First-principles data

compound	symmetry	functional	remark	top optical phonon [cm⁻¹]
UWN₄	No. 123	PBEsol	without LO-TO splitting	729